DFT results

- Cu₉Ni₄Sc₁₁ (space group Cmmm): r2SCAN+rVV10 net spin moment 0.0 μB per atom
- NiScSi₃ (space group Cmmm): r2SCAN+rVV10 net spin moment 0.0 μB per atom
- Cd₃O₂S (space group Cmc2₁): DFT-HSE06 net spin moment 0.0 μB per atom
- BaHfN2 (space group P4/nmm): r2SCANh net spin moment 0.0 μB per atom
- Mg₂NiO₃ (space group C2/m): DFT-r2SCAN net spin moment 0.0 μB per atom
- AuHgLu₂ (space group Fm-3m): DFT-r2SCAN net spin moment 0.0 μB per atom
- CoFe₇ (space group Im-3m): DFT-r2SCAN net spin moment 2.5 μB per atom
- As₈Ga₃₁RuSb₂₄ (space group Cm): r2SCAN+rVV10 net spin moment 0.0 μB per atom
- CaO₆W₂ (space group Pnma): DFT-r2SCAN (remark: the magnetic order is undecided) net spin moment 0.0 μB per atom
- HfSe₄Te (space group P2/m): r2SCAN+rVV10 net spin moment 0.0 μB per atom
- Cu₄Er₃Si₄ (space group Immm): DFT-r2SCAN (remark: 4f moments left out) net spin moment 0.0 μB per atom
- F₄₈HgSn₇Ti₈ (space group Fm-3m): PBE0 net spin moment 0.0 μB per atom
- SrTi(BO3)2 (space group R-3): DFT-r2SCAN net spin moment 0.0 μB per atom
- HfO₄Zn₂ (space group P4₁22): DFT-r2SCAN net spin moment 0.0 μB per atom
- Al₂CaO₇Sb₂ (space group R32): DFT-r2SCAN net spin moment 0.0 μB per atom
- MgNaO₆WY (space group P2₁): DFT-r2SCAN net spin moment 0.0 μB per atom
- LaRh₂Sb₂ (space group P4/nmm): DFT-r2SCAN (remark: the magnetic order is undecided) net spin moment 0.0 μB per atom
- double perovskite Ca₃O₆Te: HSEsol net spin moment 0.0 μB per atom
- Cu₈InNb₄O₃₂Sr₈Y₃ (space group P1): DFT-r2SCAN net spin moment 0.0 μB per atom
- PdTi₂V (space group Fm-3m): DFT-r2SCAN net spin moment 0.3 μB per atom
- Zn18W17MoN36 (space group P-6m2): DFT-r2SCAN net spin moment 0.0 μB per atom
- GeTe₄Zr (space group Cmc2₁): rev-vdW-DF2 net spin moment 0.0 μB per atom
- Ba₂FeO₅Y (space group P2₁/c): DFT-r2SCAN net spin moment 0.0 μB per atom
- Ca2VO3 (space group C2/m): r2SCAN+U net spin moment 0.0 μB per atom
- Mg₃NiO₄ (space group I4/mmm): r2SCAN+U net spin moment 0.0 μB per atom
- Cu3Au-type Pt₃Zn: r2SCANh net spin moment 0.0 μB per atom
- Al₂S₆Zn₃ (space group C2): DFT-HSE06 net spin moment 0.0 μB per atom
- Ag8Bi7CrF32 (space group C2/m): r2SCAN0 (remark: the magnetic order is undecided) net spin moment 0.1 μB per atom
- Al₄Mn₃Ru (space group Pmma): DFT-r2SCAN net spin moment 0.0 μB per atom
- BiCa₂CrO₆ (space group Cmc2₁): r2SCAN+U (remark: the magnetic order is undecided) net spin moment 0.1 μB per atom
- 6H-Ba₃O₉SrTa₂: DFT-HSE06 net spin moment 0.0 μB per atom
- In₂SSb (space group P4/mmm): r2SCAN+rVV10 net spin moment 0.0 μB per atom